Simulation summary

Zn4PSe2I (101) in I-42m
functional: r²SCAN
surface energy: 0.35 J/m²

Fe2Pd5 (010) in C2/c
functional: r²SCAN
surface energy: 1.58 J/m²